compound & symmetry & case & functional & remark & result \\
\hline
AlCu2InOSe3 & P1, No. 1 & - & PBEsol & - & computed E_gap 0.00 eV \\
CoLu2Ni3 & R-3m, No. 166 & - & PBEsol+SOC & - & electronic density of states near the Fermi level (within about 0.2 eV) 1.037 states/eV per atom; largest atomic spin magnetic moment 0.556 μ_B; largest magnitude of the atomic orbital moment μL 0.055 μ_B \\
NbS2Se2Sn & P-6m2, No. 187 & 1.5 GPa & HSE06+D3(BJ) & - & electronic density of states near the Fermi level (within about 0.2 eV) 0.421 states/eV per atom \\
Be2Se4TeZn3 & R3m, No. 160 & (11-20) biaxial strain, ε = -2% & PBEsol & - & cell volume per atom 20.7 Å^3/atom \\
Cu2GaBS4 & I-4 & +1.5% uniaxial strain along [100] & r2SCAN & without LO-TO splitting & highest-frequency Γ mode without LO–TO splitting 599 cm-1 \\
Ag4F3H & Pm-3m, No. 221 & - & LDA & - & effective mass of electrons 0.37 mₑ \\
Ca4Ga2O13Sc4 & I-42m, No. 121 & - & PBEsol & - & formation energy per atom -2.90 eV per atom \\
Ge3LuPt & I4mm, No. 107 & in the LaPtGe3 lattice & r2SCAN & - & average nearest-neighbour interatomic distance 2.607 angstrom; ⟨dNN⟩ (Lu site, 17-fold coordination) 3.398 angstrom \\
Cs2AgYCl6 & Fm-3m & on the lattice of Cs2AgSbCl6 & PBEsol & - & computed E_gap 3.69 eV \\
Ga2GeTe & I-42d, No. 122 & +3% biaxial strain in (001), no Poisson relaxation & PET-OMat-S (machine-learned potential) & - & wavenumber of the lowest-lying optical phonon at the Brillouin zone centre (negative if imaginary) 56.95 cm-1 \\
CaLaNS & R3m, No. 160 & - & MGGAC & - & effective mass of electrons 0.62 mₑ \\
ordered BaS0.25Se0.75 & Cmmm, No. 65 & - & r2SCAN+SOC & - & cell volume per atom 35.8 Å^3/atom \\